First-principles data

When Ca2AgGe2Si [Fmmm] is calculated with DFT (r2SCAN), the resistivity times mean free path along worst axis is 112 ×10⁻¹⁶ Ω m².

We ran DFT (r2SCAN) on Pd4Pt4Al [No. 139] and found that its resistivity times mean free path along worst axis is 7.81 ×10⁻¹⁶ Ω m².